First-principles data

Task: estimate the r²SCAN+rVV10 result for Immm Ti3B4(001) on F-43m ScAuSn(110).
Answer: shortest interfacial contact distance 2.62 Å and interface dipole Δ -0.44 eV

Q: What does r²SCAN+rVV10 give for orthorhombic perovskite BaTiO₃(100) covered by fcc Cu(100)?
A: The shortest interfacial contact distance is 2.03 Å and the interface dipole Δ is 0.40 eV.

Task: estimate the r²SCAN+rVV10 result for monoclinic Ba₂ZnO₃(010) covered by face-centered cubic Au(111).
Answer: shortest interfacial contact distance 3.04 Å and interface dipole Δ 2.54 eV

Task: estimate the r²SCAN+rVV10 result for Pm-3m TiIr3(100) on Pm-3m Mg3NF3(100).
Answer: shortest interfacial contact distance 2.00 Å and interface dipole Δ 2.23 eV

Task: estimate the r²SCAN+rVV10 result for cubic SiC₂N₄(110) covered by CaF2-type NiSi₂(110).
Answer: shortest interfacial contact distance 1.87 Å and interface dipole Δ 0.37 eV

Task: estimate the r²SCAN+rVV10 result for trigonal ZrSe₂(0001) covered by antifluorite Rh₂P(111).
Answer: shortest interfacial contact distance 2.50 Å and interface dipole Δ -0.57 eV

Task: estimate the r²SCAN+rVV10 result for orthorhombic RuGa₂(111) covered by TiSi₂(111) [Fddd].
Answer: shortest interfacial contact distance 2.43 Å and interface dipole Δ 0.31 eV

Task: estimate the r²SCAN+rVV10 result for tetragonal Cu₂HgGeS₄(001) covered by cubic MgAg(110).
Answer: shortest interfacial contact distance 2.55 Å and interface dipole Δ -0.18 eV

Task: estimate the r²SCAN+rVV10 result for I4/mmm TiAl3(001) on P-421m AgYTe2(100).
Answer: shortest interfacial contact distance 2.54 Å and interface dipole Δ -0.97 eV

Q: What does r²SCAN+rVV10 give for rhombohedral BaGeF₆(11-20) covered by tetragonal CuAl₂(110)?
A: The shortest interfacial contact distance is 1.99 Å and the interface dipole Δ is 1.05 eV.

Q: What does r²SCAN+rVV10 give for P63/mmc AuSn(10-10) on Fm-3m LaP(100)?
A: The shortest interfacial contact distance is 2.51 Å and the interface dipole Δ is 0.90 eV.

Task: estimate the r²SCAN+rVV10 result for rhombohedral RbDyO₂(10-14) covered by orthorhombic VB(111).
Answer: shortest interfacial contact distance 1.91 Å and interface dipole Δ 3.88 eV

Task: estimate the r²SCAN+rVV10 result for polar orthorhombic ZrO₂(100) covered by cubic NbC(100).
Answer: shortest interfacial contact distance 2.07 Å and interface dipole Δ -0.88 eV

Task: estimate the r²SCAN+rVV10 result for SiO₂(001) [P4₁2₁2] covered by cubic ErSb(100).
Answer: shortest interfacial contact distance 2.04 Å

Q: What does r²SCAN+rVV10 give for I4/mmm MoSi2(110) on P-1 Fe3Al2Si3(001)?
A: The shortest interfacial contact distance is 2.24 Å and the interface dipole Δ is -0.25 eV.

Q: What does r²SCAN+rVV10 give for SiO₂(100) [P4₁2₁2] covered by L21 Co₂FeSi(110)?
A: The shortest interfacial contact distance is 1.76 Å.